Computed values

According to PBE0, Al₃Ga₂InN₆ in P3m1 (-2.4% (101̄0) biaxial strain, out-of-plane dimension fixed) has a computed direct band gap of 3.292 eV.
According to DFT-PBEsol, Pb2SbVO6 in Pmm2 has an atomic volume of 13.2 A^3/atom.
At the GFN1-xTB (tight binding) level, WNbS₄ in P6̄m2 (+0.5% isotropic strain within the (0001) plane) shows a DOS within ~0.2 eV of E_F of 0.751 states/eV per atom, an energy difference ΔE with respect to the unstrained lattice of 0.600 meV/atom and an average in-plane normal stress (+ tensile, − compressive) of 0.931 GPa.
At the GLLB-SC level, GePtF₆ in R3̄m shows an effective mass of electrons of 1.73 m_0.